First-principles data

r2SCAN with half a core hole run on amorphous InGaZnO4 of low density (4.75 g/cm³), O atom (of those within 4 Å) whose 1s level changes most at an O vacancy (charge +2) (remark: such values missed their lab check; a learned potential made the glass; some sites aren't minima in HSE06; some sites include a lasting rearrangement of the glass) finished: O K-edge XAS onset energy averaged over 36 sites (at a cross section of 0.25 Mb, broadened by 1 eV, aligned to the experimental ZnO peak) = 531.67 eV, photon energy at which the O K-edge absorption cross-section rises to 0.25 Mb (lowest of 36 sites, 1 eV broadening, calibrated on the experimental ZnO peak) = 529.96 eV, highest O K-edge XAS onset energy among 36 sites (at a cross section of 0.25 Mb, broadened by 1 eV, aligned to the experimental ZnO peak) = 532.50 eV, spread (1 s.d.) of the X-ray absorption onset at the oxygen K edge among 36 sites = 0.62 eV, average O K-edge NEXAFS onset energy (3 sites each bonded to 2 Ga and 1 Zn, 0.25 Mb cross-section criterion, 1 eV broadening, aligned using the experimental ZnO peak) = 532.20 eV, average O K-edge NEXAFS onset energy (5 sites each bonded to 2 In and 1 Ga, 0.25 Mb cross-section criterion, 1 eV broadening, aligned using the experimental ZnO peak) = 531.21 eV